First-principles data

[DD-PBE0 on HSE06 geometries] monoclinic ZrO2 (space group P21/c), interstitial H atom, charge 0, spin 1/2, about C1 symmetry, nucleus: Zr with 7 O at 2.05 to 2.29 Å, 3.32 Å from the atom with the most spin (remark: hardly checked against measurements for such a metal; this charge is never the stable one; the orbital term is left out, and may be large; the isotropic part lacks core polarization): ⁹¹Zr anisotropic hyperfine coupling constant b (A∥ = a + 2b) = -1.67 MHz